Simulation summary

crystal	case	method	remark	result
Si-Si scission by HF₂⁻(aq) (Si model cluster: Si(SiH₃)₂(OH)-SiH₃)	2 additional explicit water molecules, 1 M etchant, associative mechanism	DLPNO-CCSD(T)/CBS//B3LYP-D4 plus ωB97M-V/SMD solvation	this method missed its lab check; the change with temperature is unreliable	lg(k/s⁻¹) per bond from Eyring theory at 80 °C and c(etchant) = 1 mol/L -0.4
aqueous Si-N bond-breaking etch reaction between two HF molecules and the Si(NHSiH₃)₂F-NHSiH₃ cluster model of SiN_x	1 M pre-complexed etchant, +3 explicit H2O, associative route	PBE0-D3(BJ)/SMD//B3LYP-D4	this method missed its lab check; the change with temperature is unreliable; ωB97M-V's Si-N barriers are far below those from measured etch rates	per-bond log10 TST rate (rate in s⁻¹) for 1 M preassociated etchant at T = 80 °C 3.7
aqueous cleavage of the Si-O bond of Si(OH)2-O in the ring Si(OH)2O(SiH2O)2 (a cluster model of strained SiO2) by water (helped by H3PO4)	3 additional explicit water molecules, 1 M etchant, associative mechanism	LC-ωPBE-D3(BJ)/SMD//B3LYP-D4	this method missed its lab check; the change with temperature is unreliable	lg(k/s⁻¹) per bond from Eyring theory at 80 °C and c(etchant) = 1 mol/L -0.6; lg(k/s⁻¹) per bond from Eyring theory at 160 °C and c(etchant) = 1 mol/L -0.3
Si–F hydrolysis of SiH₃-F (aqueous, HF-assisted)	3 additional explicit water molecules, 1 M etchant, associative mechanism	ωB97M-V/C-PCM//B3LYP-D4	this method missed its lab check; the change with temperature is unreliable	lg(k/s⁻¹) per bond from Eyring theory at 80 °C and c(etchant) = 1 mol/L 1.5
aqueous cleavage of the Si-O bond of Si(CH(CH3)2)(OH)2-OSiH3 (a cluster model of a low-k film or a silane's monolayer) by F⁻	3 additional explicit water molecules, 1 M etchant, associative mechanism	ωB97M-V/C-PCM//B3LYP-D4	this method missed its lab check; the change with temperature is unreliable	lg(k/s⁻¹) per bond from Eyring theory at 80 °C and c(etchant) = 1 mol/L 1.0
Si–Si bond cleavage in SiH₂(SiH₃)-SiH₃ (a cluster model of silicon) via acid hydrolysis with aqueous H₃O⁺	explicit solvation by 3 extra waters, 1 molar etchant, direct channel, not via an adduct	DLPNO-CCSD(T)/CBS//B3LYP-D4 plus ωB97M-V/SMD solvation	this method missed its lab check; the change with temperature is unreliable; probably too high, as the hydronium must stay beside the bond	lg(k/s⁻¹) per bond from Eyring theory at 80 °C and c(etchant) = 1 mol/L -17.3; lg(k/s⁻¹) per bond from Eyring theory at 160 °C and c(etchant) = 1 mol/L -13.5
the aqueous cleavage of the Si-O bond of Si(OH)F2-OSiH3 (a cluster model of SiO2) by HF with acetic acid	3 further explicit waters, etchant at 1 mol/L, its parts already together, associative path	ωB97M-V/C-PCM//B3LYP-D4	this method missed its lab check; the change with temperature is unreliable	per-bond log10 TST rate (rate in s⁻¹) for 1 M preassociated etchant at T = 80 °C 3.7
aqueous cleavage of the Si-O bond of SiF3-OSi(CH3)3 (a cluster model of a silylated oxide or low-k film) by acid hydrolysis with H3O⁺	3 additional explicit water molecules, 1 M etchant, associative mechanism	PBE0-D3(BJ)/SMD//B3LYP-D4	this method missed its lab check; the change with temperature is unreliable	lg(k/s⁻¹) per bond from Eyring theory at 80 °C and c(etchant) = 1 mol/L -0.1; lg(k/s⁻¹) per bond from Eyring theory at 160 °C and c(etchant) = 1 mol/L 0.1
the aqueous cleavage of the Si-Cl bond of SiH(SiH3)2-Cl (a cluster model of silicon after a halogen's etch) by HF2⁻	3 further explicit waters, etchant at 1 mol/L, associative path	ωB97M-V/C-PCM//B3LYP-D4	this method missed its lab check; the change with temperature is unreliable; rough, as its top isn't a saddle	lg(k/s⁻¹) per bond from Eyring theory at 80 °C and c(etchant) = 1 mol/L 6.6
wet-chemical oxidation of the Ge-H bond in Ge(OH)₃-H with an aqueous H₂O₂ solution	reactants plus 3 explicit H2O, etchant conc. 1 M, multistep oxidative route	r²SCAN-D4/SMD//B3LYP-D4	this method missed its lab check; the change with temperature is unreliable; ωB97M-V's barriers for Ge and SiGe are far above those from measured etch rates	lg(k/s⁻¹) per bond from Eyring theory at 80 °C and c(etchant) = 1 mol/L -2.4
the aqueous cleavage of the Ge-O bond of Ge(OH)3-OSiH3 (a cluster model of SiGe's oxide) by HO2⁻ (keeping its O-O bond)	3 further explicit waters, etchant at 1 mol/L, associative path	ωB97M-V/C-PCM//B3LYP-D4	this method missed its lab check; the change with temperature is unreliable	lg(k/s⁻¹) per bond from Eyring theory at 80 °C and c(etchant) = 1 mol/L 5.5
aqueous cleavage of the Ge-F bond of [GeF5-F]²⁻ by acid hydrolysis with H3O⁺	microsolvated by 3 additional H2O, c(etchant) = 1 mol/L, dissociative path	ωB97M-V/C-PCM//B3LYP-D4	this method missed its lab check; the change with temperature is unreliable	lg(k/s⁻¹) per bond from Eyring theory at 80 °C and c(etchant) = 1 mol/L 3.9; lg(k/s⁻¹) per bond from Eyring theory at 160 °C and c(etchant) = 1 mol/L 3.8